Q: What does r²SCAN+rVV10 give for a surface W atom (bonded to 10 W, and to Al of the adsorbate; level with the adsorbate-free surface's top heavy atom; one of 3 alike) beside reacted AlEt3 (split into C2H5Al (on W) and 2 × C2H5 (on W)) on clean (110) surface of tungsten (surface coverage 0.88 nm⁻²) (remark: other products may be lower)?
A: The minimum W–W bond length is 2.66 angstrom, the longest W–W bond length is 3.28 angstrom and the W–Al(ads) bond length is 2.63 angstrom.